Cu2HfI6 in P21/c by r2SCAN+rVV10 -> volume 35 Å³ per atom